DFT results

Calculations on magnesium orthostannate (Imma, no. 74) with evGW0@r²SCAN yield a calculated band gap of 4.30 eV.
Calculations on Ga₂Rh₃Y (P6/mmm, no. 191) with hybrid DFT (HSE06) yield a calculated band gap of 0.00 eV.
With DFT (r2SCAN), we obtain for AgIn₂La (R3m, no. 160) a calculated band gap of 0.00 eV.
Calculations on ordered Sn₀.₇₅Ge₀.₂₅O (Pm, no. 6) with hybrid DFT (HSE06) yield a calculated band gap of 2.15 eV.
Calculations on ZrCo2P2 (P-3m1) (at 1.5 GPa) with hybrid DFT (HSE06) yield a calculated band gap of 0.00 eV.
Calculations on HfNb₅Pd₂ (Immm, no. 71) (+1% biaxial strain in the (100) plane) with hybrid DFT (HSE06) yield a calculated band gap of 0.00 eV.
Calculations on Al₃Hg₃O₂SSb₃ (Cm, no. 8) with r²SCAN-L yield a calculated band gap of 0.60 eV.
With DD-r²SCANH, we obtain for Al₂CaO₆Ti (R3̄, no. 148) a calculated band gap of 6.61 eV.
With DFT (PBEsol), we obtain for strontium hexafluorotitanate (Fm3̄m, no. 225) (on the lattice of SrSnF6) a calculated band gap of 4.82 eV.
With DFT (r2SCAN), we obtain for AgGa₂NaS₂Te₂ (C2, no. 5) a calculated band gap of 1.79 eV.
With hybrid DFT (HSE06), we obtain for AuBrCa₂O₂ (R3̄m, no. 166) (-1.5% biaxial strain in the (0001) plane) a calculated band gap of 4.02 eV.
With WC, we obtain for IrNb₅ (Cmmm, no. 65) a calculated band gap of 0.00 eV.
Calculations on HfMoS₃Te (P3m1, no. 156) (+1.6% biaxial strain in the (0001) plane, other dimensions held) with DFT (LDA) yield a calculated band gap of 0.00 eV.
With r²SCAN+SOC, we obtain for Pt₂Ru (Cmcm, no. 63) a calculated band gap of 0.00 eV.
Calculations on CdMgSeTe₂Zn (C2, no. 5) with hybrid DFT (HSE06) yield a calculated band gap of 2.09 eV.
With BEEF-vdW, we obtain for B₂HfRu₂ (I4/mmm, no. 139) a calculated band gap of 0.00 eV.
Calculations on ordered MgAl₀.₇₅Ga₀.₂₅AsO (P1, no. 1) with hybrid DFT (HSE06) yield a calculated band gap of 1.98 eV.
With N12-SX, we obtain for CaRh3SnGe (P-6m2) a calculated band gap of 0.00 eV.
Calculations on Cd4SSe3 (R3m) with hybrid DFT (HSE06) yield a calculated band gap of 1.53 eV.
Calculations on Cd₂Cl₇K₃ (I4/mmm, no. 139) (on the lattice of Rb3Cd2Cl7) with hybrid DFT (HSE06) yield a calculated band gap of 3.82 eV.
With HISS, we obtain for Nb₂Ti (P6₃/mmc, no. 194) a calculated band gap of 0.00 eV.
With hybrid DFT (HSE06), we obtain for ordered CaAl₀.₅Ga₁.₅Te₄ (Pm, no. 6) a calculated band gap of 1.21 eV.
Calculations on KCuO (Cmcm) with DFT (r2SCAN) yield a calculated band gap of 1.34 eV.
With hybrid DFT (HSE06), we obtain for KLiS (P4/nmm, no. 129) a calculated band gap of 4.16 eV.